Computed values

K₄Fe₃F₁₂ (space group C2/m)
functional: r2SCAN+U
volumetric mass density: 3.44 g/cm3

Ba₂YBiO₆ (space group C2/m)
functional: r2SCAN meta-GGA
volumetric mass density: 7.00 g/cm3

CaTaBO₅ (space group C2/c)
functional: r2SCAN meta-GGA
volumetric mass density: 5.86 g/cm3

Ag₂Mg(CO₃)₂ (space group C2/m)
functional: r2SCAN meta-GGA
volumetric mass density: 4.91 g/cm3

SrFe(AsO₄)₂ (space group C2/m)
functional: r2SCAN+U
volumetric mass density: 4.38 g/cm3

CaAu2GeSe4 (space group I222)
functional: r2SCAN+rVV10
volumetric mass density: 6.63 g/cm3

Ba₃TaO₆ (space group C2/m)
functional: r2SCAN meta-GGA
volumetric mass density: 6.54 g/cm3

Cd(SeH)Br (space group C2/m)
functional: r2SCAN+rVV10
remark: elastically unstable
volumetric mass density: 4.34 g/cm3

ZnMn₅S₈ (space group F4̄3m)
functional: r2SCAN meta-GGA
remark: elastically unstable
volumetric mass density: 3.81 g/cm3

ZrCo4Ag (space group F-43m)
functional: r2SCAN meta-GGA
volumetric mass density: 8.95 g/cm3

BaLaMgTaO₆ (space group F4̄3m)
functional: r2SCAN meta-GGA
volumetric mass density: 7.35 g/cm3

MgWO4 (space group C2/c)
functional: r2SCAN meta-GGA
remark: elastically unstable
volumetric mass density: 6.62 g/cm3
experiment: MgWO4 (P2/c): density 6.89 g/cm³

Au₆ZnAl (space group P6̄m2)
functional: r2SCAN meta-GGA
remark: elastically unstable
volumetric mass density: 15.9 g/cm3

C₈H₁₆CaO₉P₂ (space group C2/c)
functional: r2SCAN+rVV10
volumetric mass density: 1.72 g/cm3

TaS2 (space group P63/mmc)
functional: r2SCAN+rVV10
volumetric mass density: 6.36 g/cm3
experiment: density 6.86 g/cm³ (hexagonal)

BaSrHfZrO₆ (space group P2₁)
functional: r2SCAN meta-GGA
volumetric mass density: 6.87 g/cm3

Pd₃Zn₂In (space group P4/mmm)
functional: r2SCAN meta-GGA
volumetric mass density: 10.4 g/cm3

BaLaAuTe₂S (space group Cmcm)
functional: r2SCAN+rVV10
volumetric mass density: 6.94 g/cm3

Y₃MgPd₈ (space group R3m)
functional: r2SCAN meta-GGA
volumetric mass density: 8.66 g/cm3

BiNiO₃ (space group P2₁/m)
functional: r2SCAN+U
volumetric mass density: 9.06 g/cm3

In₃Sn (space group P4/mmm)
functional: r2SCAN meta-GGA
remark: elastically unstable
volumetric mass density: 7.24 g/cm3

CaLaAu₄Zn₂ (space group P4/mmm)
functional: r2SCAN meta-GGA
remark: elastically unstable
volumetric mass density: 10.9 g/cm3